Tm4Zn5Ge6 (Cmc21); DFT (r2SCAN); C_abs/V of a small sphere in water (400–700 nm): 9.1 μm²/μm³; C_abs/V of a small sphere in water (700–1350 nm): 3.6 μm²/μm³
Cr2NiIr (P4/mmm); DFT (r2SCAN); elastic modulus c11: 291 GPa; elastic modulus c12: 141 GPa; elastic modulus c13: 144 GPa; elastic modulus c33: 344 GPa; elastic modulus c44: 177 GPa; elastic modulus c66: 172 GPa
Cr2VTe4 (Cm); hybrid DFT (HSE06); theoretical bandgap energy: 0.00 eV
Lu5Y11O24 (P1); DFT (r2SCAN); m_h* at 2° from [101]: 2.8 m0; hole effective mass m_h* at 4° from the b* axis: 7.6 m0; m_h* at 4° from [10−1]: 9.8 m0